First-principles data

compound, system, theory, remark, result
amorphous In-Ga-Zn oxide (In:Ga:Zn = 2:1:1), "O atom (bonded to 3 In and 1 Ga; 3.60 Å from the defect) at interstitial H (charge +1; as a hydroxyl; nearest metals Zn at 2.5 Å, Ga at 2.5 Å, In at 2.6 Å, Ga at 2.7 Å and In at 2.8 Å)", r²SCAN, such values missed their lab check; a learned potential made the glass, quadrupole coupling C_Q of ¹⁷O -2.58 MHz; field-gradient asymmetry η 0.66
gas-phase reaction SbMe2(NCO) → SbMe2 + NCO, -, a collision-limit estimate on r²SCAN-D4//PBE0-D3(BJ), not checked against measurements, log10 of an upper bound on the high-pressure rate constant in s⁻¹ (200 °C) -18.3; log10 of an upper bound on the high-pressure rate constant in s⁻¹ (300 °C) -11.9; log10 of an upper bound on the high-pressure rate constant in s⁻¹ (400 °C) -7.5